Task: estimate the rev-vdW-DF2 result for the formation of SiCl* and Cl* from SiCl₂* on the Co/Si-terminated CoSi(100) slab with O preadsorbed at an areal density of 10.2 nm⁻² (1.17 nm² surface supercell) (remark: this method missed its lab check on clean surfaces' barriers; the surface itself rearranges; the layer rearranges into a lower form than its reference; the saddle has no imaginary mode on a rigid slab; counts from the reactant's rearranged layer; may include a further rebuilding of the surface).
Answer: activation barrier from the adsorbed reactant 0.00 eV

Task: estimate the r²SCAN on HSE06 geometries result for the C_N-Ga_Al complex in w-aluminum nitride (charge +1, spin 1, about C1 symmetry, nucleus: N with 4 Al at 1.85 to 1.93 Å, 3.14 Å from the atom with the most spin).
Answer: quadrupole coupling eQVzz/h of ¹⁴N 0.42 MHz and net spin on the atom (in its Voronoi cell) 0.060 electrons

Q: What does DFT (r2SCAN) give for Mn dissolved interstitially in low-k organosilicate glass (SiCOH) with two CH3 groups for every three Si (EF − E_VBM = Eg/2) (remark: not checked against measurements; the glass is a bond-switching model; a higher charge may be more stable; no lower charge was tried)?
A: The most stable charge state is 0.00 e.

Q: What does RPBE//rev-vdW-DF2 give for H abstraction from HCHO* forming HCO* and H* on Rh(111) functionalized with 1.9 acac per nm² (1.57 nm² cell, acac: acetylacetonate) (remark: the clean surface's cell may differ in width)?
A: The energy of the transition state less that on the clean surface, both relative to the gas is 0.14 eV.

Task: estimate the hybrid DFT (HSE06) result for the Hf_Ga-Oᵢ complex in beta-gallium oxide [C2/m] (charge 0, spin 1/2, on the Ga site with 6 O at a mean 2.00 Å, about C1 symmetry, nucleus: O with 2 Ga at 1.86 to 1.92 Å, 1 Hf at 2.05 Å and 1 O at 2.05 Å, 2.05 Å from the atom with the most spin) (remark: this charge is never the stable one).
Answer: isotropic ¹⁷O hyperfine coupling a -52.3 MHz, axial ¹⁷O hyperfine coupling b (A∥ = a + 2b) -46.4 MHz, quadrupole coupling eQVzz/h of ¹⁷O -2.47 MHz, field-gradient asymmetry η 0.41, net spin on the atom (in its Voronoi cell) 0.256 electrons and net s spin on the atom (in its PAW sphere) 0.008 electrons

Q: What does optB86b-vdW on r²SCAN geometries give for vacancy-assisted indium migration in cobalt disilicide [Fm3̄m] (occupying the Si lattice site, associated with a missing Si atom) (remark: not checked against measurements; may not be converged with the cell's size; the host rearranges differently round the pair and the lone vacancy)?
A: The solute-vacancy binding energy (positive if they attract) is 0.50 eV.

Task: estimate the rev-vdW-DF2 result for the band of the rock of CH3 bonded to N (mixed with the Ta-N stretch of N bonded to two C, Ru and Ta; the 4th highest in wavenumber of 4 such; one mode per cell) at the reacting site after the step Ta(NMe2)5 → Ta(NMe2)4* + NMe2* on bare Ru(0001) (1.0 nm² cell) (remark: not checked against measurements; the product may have lower forms).
Answer: infrared intensity (per cell, field normal to the surface) 0.2 km/mol

Task: estimate the PBEsol ΔSCF on HSE06 geometries result for a Si atom (bonded to 4 Si at 2.34 to 2.37 Å; 4.4 Å from the defect's centre; 2.4 Å into the Si from the interface) at P on Si's site with added H (charge 0; 3.2 Å into the Si from the interface) in a stack of SiO₂/Si(001) stack (remark: atoms' shifts narrowly missed their lab check; one small model of the interface; the frozen core made Si's shifts 12% too large in test molecules).
Answer: core-level Si 2p binding-energy shift (relative to the same atom without the defect) -0.02 eV, initial-state part of the Si 2p shift (relative to the same atom without the defect) -0.02 eV and final-state (screening) part of the Si 2p shift (relative to the same atom without the defect) 0.00 eV

Task: estimate the transition-state theory on HSE06-D3(BJ)//r²SCAN+rVV10 with a ωB97M-V cluster correction result for the etch step (*O)3Si(CF3) + HCl(g) → (*O)3SiCl + CHF3(g) (HCl replacing CF3) on α-cristobalite SiO₂ cut along the (101) plane and hydroxylated to 4.9 Q³ Si–OH groups per nm² (1.63 nm² supercell) (remark: r2SCAN+rVV10 missed its lab check on barriers).
Answer: log10 of the rate constant of crossing the barrier in s⁻¹ (from the adsorbed state, 25 °C) -36.7, log10 of the rate constant of crossing the barrier in s⁻¹ (from the adsorbed state, 250 °C) -15.6 and log10 of the rate constant of crossing the barrier in s⁻¹ (from the adsorbed state, 600 °C) -4.4

Task: estimate the r²SCAN ΔSCF on HSE06 geometries result for an N atom (bonded to 2 Si at 1.68 to 1.72 Å and 1 Ga at 1.91 Å; 2.7 Å from the defect's centre; 1.1 Å into the amorphous Si3N4 from the interface at the Ga face (0001) of GaN) at an N dangling bond (backed by two Si and one Ga) (charge -1; 1.2 Å into the amorphous Si3N4 from the interface at the Ga face (0001) of GaN) in a stack of Si3N4 on the polar faces of GaN (remark: atoms' shifts narrowly missed their lab check; one small model of the interface; includes this model's interface dipole).
Answer: core-level N 1s binding-energy shift (relative to the mean line inside the GaN without the defect) -1.11 eV

Q: What does rev-vdW-DF2//r²SCAN+rVV10 give for InP (110) surface, bare before adsorption, with 4.1 × 10¹⁴ O atoms/cm² adsorbed (surface unit cell of 1.47 nm²) (remark: a rebuilt layer, which a real surface needn't reach; r2SCAN+rVV10 missed its lab check on level shifts)?
A: The shift of the vacuum level from the unmodified surface (against the potential deep in the slab) is -0.01 eV.

Task: estimate the DFT (r2SCAN) result for a free-standing (100) nanofilm (thickness 0.21 nm) of ditungsten nitride [I4₁/amd] (1-atomic-layer slab, [010] transport direction, 300 K) (remark: not checked against measurements; magnetic here, unlike the bulk, perhaps spuriously).
Answer: ballistic conductance per width 2.03 G₀/nm, ballistic conductance per cross-sectional area 0.732 ×10¹⁵ S/m², ratio to the bulk's ballistic conductance per area 0.833, ratio to the bulk's conductivity (at the same constant relaxation time) 0.680 and share of the ballistic conductance in the better-conducting spin channel 50 %